Simulation summary

HSE06 gives Hf3Fe4Sn in R-3m a calculated E_gap of 1.45 eV.
HSE06 predicts that IrMnCaGe2 in I-4m2 (remark: doubtful: it includes the strain energy of another functional's geometry) has a formation energy from the elements of -0.53 eV atom⁻¹.
r²SCAN+rVV10 predicts that CdSnSeTe in Amm2 has a formation energy from the elements of -0.29 eV atom⁻¹.
PBEsol gives InCuTe2 in Pmn21 (+3% biaxial strain parallel to (001), zero out-of-plane strain) an E_strain of 16.51 meV atom⁻¹ and a mean in-plane stress σ∥ (positive = tensile) of 2.770 GPa.